## B4 zinc(II) oxide, Re dopant on a Zn site (Re$_{Zn}$), charge +3, spin 1, about C3v symmetry, nucleus: Zn with 4 O at 1.90 to 2.23 Å, 3.11 Å from the atom with the most spin, mean of 3 alike
HSE06 results
remark: the isotropic part lacks core polarization
⁶⁷Zn A-tensor principal value closest to zero: 9.60 MHz
zinc-67 hyperfine interaction along the principal axis of intermediate coupling strength: 9.65 MHz
principal component of A(⁶⁷Zn) with the largest absolute value: 10.7 MHz